DFT results

Q: What does HSE06 give for Y2MgHfO6 in P2_1/c, No. 14?
A: The computed min. direct gap is 6.70 eV, the computed Eg (with SOC) is 6.40 eV and the computed SOC-corrected minimum direct gap is 6.68 eV.

Task: estimate the r2SCAN+U result for La2Ni2O5 in C2/c, No. 15.
Answer: C11 274 GPa, C12 102 GPa, C13 90.3 GPa, C22 193 GPa, C23 75.2 GPa and C33 249 GPa

Q: What does r2SCAN give for PrPdHg in P-62m, No. 189?
A: The average Bader charge of Pr is 1.54 e, the average Bader charge of Pd is -0.93 e and the average Bader charge of Hg is -0.61 e.

Q: What does r2SCAN give for Zr2RhPd in Amm2?
A: The hyperbolic bandwidth is 0.00 eV and the mean imaginary part of the interband dielectric function from 800 to 2500 nm is 36.

Task: estimate the r2SCAN+rVV10 result for K2LiRhBr6 in P-3m1, No. 164.
Answer: electric field gradient (EFG) Vzz at potassium nuclei 0.63 ×10²¹ V/m², K quadrupolar asymmetry parameter ηQ 0.00, abs(CQ) for K 0.920 MHz, maximum potassium nuclear quadrupole resonance (NQR) frequency 0.460 MHz, electric field gradient (EFG) Vzz at lithium nuclei 0.021 ×10²¹ V/m² and Li quadrupolar asymmetry parameter ηQ 0.00

Task: estimate the r2SCAN result for Sm3Co2Ge4 in C2/m, No. 12.
Answer: Sm 5d partial density of states at the Fermi level per eV per Sm atom 0.55, Co 3d partial density of states at the Fermi level per eV per Co atom 0.72, Ge 4s partial density of states at the Fermi level per eV per Ge atom 0.020 and Ge 4p partial density of states at the Fermi level per eV per Ge atom 0.19

Task: estimate the r2SCAN result for Ca2CuAu3Ga4 in P-4m2, No. 115.
Answer: ⟨V_Bader⟩(Ca) 14.3 Å³, ⟨V_Bader⟩(Cu) 17.1 Å³, ⟨V_Bader⟩(Au) 27.4 Å³ and ⟨V_Bader⟩(Ga) 17.0 Å³

Task: estimate the r2SCAN+U result for MnCr2AsO8 in Cmmm, No. 65.
Answer: Mn magnetic moment -2.44 μ_B and Cr magnetic moment 2.10 μ_B

Q: What does r2SCAN give for Ba2Au4Ge3Bi in P-4m2?
A: The electron occupation of the 4p subshell per germanium atom is 3.2, the DOS-weighted average of E − EF over occupied Ge 4p states is -2.90 eV, the electron occupation of the 6s subshell per bismuth atom is 1.9, the DOS-weighted average of E − EF over occupied Bi 6s states is -11.05 eV, the electron occupation of the 6p subshell per bismuth atom is 3.5 and the DOS-weighted average of E − EF over occupied Bi 6p states is -3.16 eV.

Q: What does r2SCAN+rVV10 give for La10Os2I15 in P-1, No. 2?
A: The formation energy from the elements is -1.46 eV per atom.

Q: What does r2SCAN give for CaMg3Al8 in P3m1, No. 156?
A: The average Bader charge of Ca is 1.24 e, the average Bader charge of Mg is 1.51 e and the average Bader charge of Al is -0.72 e.

Q: What does r2SCAN give for HfPd2Bi in P4/mmm, No. 123?
A: The small-sphere absorption in water over the 400–700 nm range is 14 μm²/μm³ and the small-sphere absorption in water over the 700–1350 nm range is 4.8 μm²/μm³.

Q: What does r2SCAN+rVV10 shifted to the HSE06 gap give for C4H8Cl2GeO2 in C2/c?
A: The refractive index (589 nm, nearly ⊥ bc plane) is 1.73, the index of refraction for b-polarized light (589 nm) is 1.80 and the principal index of refraction at λ = 589 nm with vibration direction 4° from c is 1.81.

Task: estimate the r2SCAN+rVV10 result for KIn2AlCl6 in P-3m1.
Answer: mn* parallel to the (001) plane 0.61 mₑ and effective mass of electrons along the crystallographic c axis 8.9 mₑ

Q: What does r2SCAN give for MgNbB4 in Immm, No. 71?
A: The formation energy from the elements is -0.51 eV per atom.

Task: estimate the r2SCAN+U result for MgFeAlO4 in P4122.
Answer: average spin moment per Fe atom including induced moments 5 μ_B

Task: estimate the r2SCAN result for Sr4Cu3Mn2O4S4 in Ibam, No. 72.
Answer: density of states at the Fermi level 0.047 per eV per atom

Task: estimate the r2SCAN result for Y2Cu5Zn12 in R-3m, No. 166.
Answer: CIE L* 81, CIELAB a* 7, b* 13 and CIELAB chroma C* 15

Q: What does r2SCAN+U give for BiMgNi2O6 in R3, No. 146?
A: The abs(CQ) for Mg is 3.63 MHz and the maximum magnesium nuclear quadrupole resonance (NQR) frequency is 1.09 MHz.

Task: estimate the r2SCAN result for Pb2(CN2)Cl2 in C2/m, No. 12.
Answer: me* 0.68 mₑ

Q: What does r2SCAN+rVV10 give for AgHg2O2(NO3) in Pnma, No. 62?
A: The ⟨V_Bader⟩(Ag) is 18.6 Å³, the ⟨V_Bader⟩(Hg) is 20.1 Å³, the ⟨V_Bader⟩(N) is 5.0 Å³ and the ⟨V_Bader⟩(O) is 12.4 Å³.

Q: What does r2SCAN give for ScAg3 in Pmmn?
A: The imaginary part of the dielectric constant due to interband transitions at 3 eV is 8.2 and the imaginary part of the dielectric constant due to interband transitions at 5 eV is 5.4.

Task: estimate the r2SCAN result for ScCu3 in R-3m, No. 166.
Answer: CIE L* 80, CIELAB a* 0.00, b* 13 and CIELAB chroma C* 13

Task: estimate the r2SCAN+U result for Zn4Ni5Te3O18 in C2/c.
Answer: computed band gap 1.97 eV

Task: estimate the r2SCAN shifted to the HSE06 gap result for YAlO3 in Pmc2_1, No. 26.
Answer: energy at which direct absorption first reaches 1 per micrometre 6.53 eV, computed absorption threshold measured from the band-gap energy 0.46 eV, energy at which direct absorption first reaches 10 per micrometre 6.90 eV, direct absorption coefficient at 589 nm 0.00 per μm and ideal PCE at 0.5 μm absorber thickness (direct transitions only) 0.0 %

Task: estimate the r2SCAN+rVV10 result for Cs3NaPt2(CN)8·3H2O in C2/c.
Answer: electron occupation of the 5p subshell per cesium atom 6.0, normalized first moment of the occupied Cs 5p projected density of states about the VBM -6.81 eV, electron occupation of the 5d subshell per platinum atom 8.6, normalized first moment of the occupied Pt 5d projected density of states about the VBM -2.96 eV, electron occupation of the 2p subshell per carbon atom 2.6 and normalized first moment of the occupied C 2p projected density of states about the VBM -3.96 eV

Task: estimate the r2SCAN result for the 99Ru Mössbauer parameters of Sc2Ru3Si4 in C2/c, No. 15.
Answer: average isomer shift relative to Ru metal -0.33 mm/s

Q: What does r2SCAN+rVV10 give for AgNpH2Cl8 in P-1, No. 2?
A: The computed band gap is 0.52 eV.

Q: What does r2SCAN+rVV10 give for Na2Ga2Te3Se in C2, No. 5?
A: The hole effective mass mh* at 6° from the (100) normal is 0.32 mₑ, the hole effective mass mh* at 6° from [001] is 0.84 mₑ and the hole eff. mass (b direction) is 0.91 mₑ.

Task: estimate the r2SCAN result for Ba2SrGe2 in Immm, No. 71.
Answer: electric field gradient (EFG) Vzz at barium nuclei -3.83 ×10²¹ V/m², Ba quadrupolar asymmetry parameter ηQ 0.35, abs(CQ) for Ba 21.8 MHz, maximum barium nuclear quadrupole resonance (NQR) frequency 11.1 MHz, electric field gradient (EFG) Vzz at strontium nuclei 16.1 ×10²¹ V/m² and Sr quadrupolar asymmetry parameter ηQ 0.18

Q: What does r2SCAN give for TiVMn2 in P4/mmm, No. 123?
A: The saturation magnetisation μ_0M_s is 0.23 T and the spin polarization at the Fermi level is -48 %.

Q: What does r2SCAN give for Y2Pd3AlSi4 in P-4m2, No. 115?
A: The average volume per atom is 17.1 A^3/atom.